DFT results

formula & space group & method & remark & magnetization M [μ_B/atom] \\
\hline
Ba₂₄Ge₇WO₄₀ & I4̄m2 & r²SCANh & the magnetic order is undecided & 0.03 \\